Simulation summary

With r2SCAN+rVV10, we obtain for La3SbS6 [Cmc21] a computed smallest direct band-gap energy E_g,dir of 1.65 eV.